Simulation summary

DFT-r2SCAN run on B2 RuGa (#221) (remark: not checked against measurements) finished: AFS (sum of spin-up and spin-down) = 52.4 Å⁻², vF (Fermi-surface average) = 6.89 ×10⁵ m/s, density of states at the Fermi level = 0.878 states/(eV atom)
LAK run on CsCl-type ScAl (remark: not checked against measurements) finished: AFS (sum of spin-up and spin-down) = 15.2 Å⁻², vF (Fermi-surface average) = 5.64 ×10⁵ m/s, density of states at the Fermi level = 0.331 states/(eV atom)
DFT-PBEsol run on C14 Laves phase Mg2Cu3Si (remark: not checked against measurements) finished: AFS (sum of spin-up and spin-down) = 21.1 Å⁻², vF (Fermi-surface average) = 8.51 ×10⁵ m/s, density of states at the Fermi level = 0.221 states/(eV atom)
DFT-r2SCAN run on CaAg2Ge2 (I4/mmm) (remark: not checked against measurements) finished: AFS (sum of spin-up and spin-down) = 19.5 Å⁻², vF (Fermi-surface average) = 9.35 ×10⁵ m/s, density of states at the Fermi level = 0.268 states/(eV atom)
r2SCAN + spin-orbit coupling run on hexagonal YRh5 (#191) (remark: not checked against measurements; the lattice has imaginary phonons at 295 K in one or more functionals) finished: AFS (sum of spin-up and spin-down) = 38.4 Å⁻², vF (Fermi-surface average) = 4.06 ×10⁵ m/s, density of states at the Fermi level = 1.16 states/(eV atom)
DFT-PBEsol run on tetragonal LaOs2Si2 (#139) (remark: not checked against measurements) finished: AFS (sum of spin-up and spin-down) = 21.7 Å⁻², vF (Fermi-surface average) = 5.55 ×10⁵ m/s, density of states at the Fermi level = 0.484 states/(eV atom)
DFT-r2SCAN run on B2 osmium monosilicide (remark: not checked against measurements) finished: AFS (sum of spin-up and spin-down) = 19.0 Å⁻², vF (Fermi-surface average) = 12.7 ×10⁵ m/s, density of states at the Fermi level = 0.128 states/(eV atom)
DFT-r2SCAN run on theta-CuGa2 (remark: not checked against measurements) finished: AFS (sum of spin-up and spin-down) = 30.5 Å⁻², vF (Fermi-surface average) = 12.8 ×10⁵ m/s, density of states at the Fermi level = 0.235 states/(eV atom)
r2SCAN + spin-orbit coupling run on B2 AuCd (remark: not checked against measurements; the lattice has imaginary phonons at 295 K in one or more functionals) finished: AFS (sum of spin-up and spin-down) = 32.5 Å⁻², vF (Fermi-surface average) = 15.5 ×10⁵ m/s, density of states at the Fermi level = 0.247 states/(eV atom)
TASK run on trigonal Ni2In3 (#164) (remark: not checked against measurements) finished: AFS (sum of spin-up and spin-down) = 20.7 Å⁻², vF (Fermi-surface average) = 8.51 ×10⁵ m/s, density of states at the Fermi level = 0.293 states/(eV atom)
DFT-HSE06 run on NbIr (P4/mmm) (remark: not checked against measurements; the lattice has imaginary phonons at 295 K in one or more functionals) finished: AFS (sum of spin-up and spin-down) = 50.9 Å⁻², vF (Fermi-surface average) = 8.45 ×10⁵ m/s, density of states at the Fermi level = 0.650 states/(eV atom)
DFT-PBEsol run on hexagonal rhodium monotelluride (#194) (remark: not checked against measurements) finished: AFS (sum of spin-up and spin-down) = 31.3 Å⁻², vF (Fermi-surface average) = 7.03 ×10⁵ m/s, density of states at the Fermi level = 0.577 states/(eV atom)
RPBE run on YPd (Cmcm) (remark: not checked against measurements) finished: AFS (sum of spin-up and spin-down) = 23.8 Å⁻², vF (Fermi-surface average) = 5.39 ×10⁵ m/s, density of states at the Fermi level = 0.685 states/(eV atom)
TASK run on trigonal Ni2Ga3 (#164) (remark: not checked against measurements) finished: AFS (sum of spin-up and spin-down) = 22.7 Å⁻², vF (Fermi-surface average) = 8.89 ×10⁵ m/s, density of states at the Fermi level = 0.245 states/(eV atom)
LAK run on hexagonal NbAu2 (#191) (remark: not checked against measurements; the lattice has imaginary phonons at 295 K in one or more functionals) finished: AFS (sum of spin-up and spin-down) = 17.5 Å⁻², vF (Fermi-surface average) = 7.86 ×10⁵ m/s, density of states at the Fermi level = 0.265 states/(eV atom)
DFT-r2SCAN run on rocksalt niobium(IV) carbide (#225) (remark: not checked against measurements) finished: AFS (sum of spin-up and spin-down) = 42.6 Å⁻², vF (Fermi-surface average) = 8.59 ×10⁵ m/s, density of states at the Fermi level = 0.350 states/(eV atom)
DFT-HSE06 run on cubic LiCu2Ge (#225) (remark: not checked against measurements) finished: AFS (sum of spin-up and spin-down) = 32.4 Å⁻², vF (Fermi-surface average) = 13.2 ×10⁵ m/s, density of states at the Fermi level = 0.192 states/(eV atom)
LAK run on MoIr3 (P63/mmc) (remark: not checked against measurements) finished: AFS (sum of spin-up and spin-down) = 32.8 Å⁻², vF (Fermi-surface average) = 5.79 ×10⁵ m/s, density of states at the Fermi level = 0.555 states/(eV atom)
r2SCAN + spin-orbit coupling run on cubic ScRu3C (#221) (remark: not checked against measurements) finished: AFS (sum of spin-up and spin-down) = 23.3 Å⁻², vF (Fermi-surface average) = 4.95 ×10⁵ m/s, density of states at the Fermi level = 0.455 states/(eV atom)
DFT-PBEsol run on hexagonal SrNi2Ge (#194) (remark: not checked against measurements) finished: AFS (sum of spin-up and spin-down) = 29.2 Å⁻², vF (Fermi-surface average) = 6.13 ×10⁵ m/s, density of states at the Fermi level = 0.574 states/(eV atom)
RPBE run on L12 Ag3In (remark: not checked against measurements) finished: AFS (sum of spin-up and spin-down) = 32.2 Å⁻², vF (Fermi-surface average) = 12.7 ×10⁵ m/s, density of states at the Fermi level = 0.326 states/(eV atom)
RPBE run on B2 PdCu (remark: not checked against measurements) finished: AFS (sum of spin-up and spin-down) = 30.1 Å⁻², vF (Fermi-surface average) = 6.49 ×10⁵ m/s, density of states at the Fermi level = 0.714 states/(eV atom)
DFT-r2SCAN run on B20 rhodium monosilicide (remark: not checked against measurements) finished: AFS (sum of spin-up and spin-down) = 4.00 Å⁻², vF (Fermi-surface average) = 3.32 ×10⁵ m/s, density of states at the Fermi level = 0.125 states/(eV atom)
DFT-HSE06 run on CsCl-type ScCu (remark: not checked against measurements) finished: AFS (sum of spin-up and spin-down) = 34.0 Å⁻², vF (Fermi-surface average) = 7.15 ×10⁵ m/s, density of states at the Fermi level = 0.534 states/(eV atom)
DFT-PBEsol run on orthorhombic Al6Re (#63) (remark: not checked against measurements) finished: AFS (sum of spin-up and spin-down) = 10.6 Å⁻², vF (Fermi-surface average) = 5.68 ×10⁵ m/s, density of states at the Fermi level = 0.212 states/(eV atom)
LAK run on alpha-titanium aluminium carbide 312 (remark: not checked against measurements) finished: AFS (sum of spin-up and spin-down) = 15.1 Å⁻², vF (Fermi-surface average) = 4.65 ×10⁵ m/s, density of states at the Fermi level = 0.281 states/(eV atom)
TASK run on orthorhombic ScRuSi (remark: not checked against measurements) finished: AFS (sum of spin-up and spin-down) = 22.4 Å⁻², vF (Fermi-surface average) = 3.18 ×10⁵ m/s, density of states at the Fermi level = 0.786 states/(eV atom)
DFT-r2SCAN run on beta-MgPd3 (Pm-3m) (remark: not checked against measurements) finished: AFS (sum of spin-up and spin-down) = 37.1 Å⁻², vF (Fermi-surface average) = 6.22 ×10⁵ m/s, density of states at the Fermi level = 0.909 states/(eV atom)
DFT-HSE06 run on bcc calcium metal (remark: not checked against measurements; the lattice has imaginary phonons at 295 K in one or more functionals) finished: AFS (sum of spin-up and spin-down) = 29.4 Å⁻², vF (Fermi-surface average) = 7.21 ×10⁵ m/s, density of states at the Fermi level = 1.12 states/(eV atom)
DFT-PBEsol run on tetragonal NiZn (remark: not checked against measurements) finished: AFS (sum of spin-up and spin-down) = 31.9 Å⁻², vF (Fermi-surface average) = 8.04 ×10⁵ m/s, density of states at the Fermi level = 0.286 states/(eV atom)
LAK run on ε-Cu3Sn (#59), with b the longer of the a and b axes (remark: not checked against measurements) finished: AFS (sum of spin-up and spin-down) = 31.5 Å⁻², vF (Fermi-surface average) = 11.1 ×10⁵ m/s, density of states at the Fermi level = 0.251 states/(eV atom)
DFT-PBEsol run on D019 MoRh3 (#194) (remark: not checked against measurements) finished: AFS (sum of spin-up and spin-down) = 34.5 Å⁻², vF (Fermi-surface average) = 4.36 ×10⁵ m/s, density of states at the Fermi level = 0.825 states/(eV atom)